Calculated properties

Task: estimate the r2SCAN+rVV10 result for Sb2SiS5 (space group C2/c).
Answer: ΔHf -0.46 eV atom⁻¹

Q: What does r2SCAN give for GaCoFeNb (space group F-43m)?
A: The K0 is 176 GPa.

Q: What does r2SCAN give for CuBa2Se3 (space group P4/mmm)?
A: The ΔHf is -1.64 eV atom⁻¹.

Task: estimate the r2SCAN result for BeGeO3 (space group R-3c).
Answer: ΔHf -2.15 eV atom⁻¹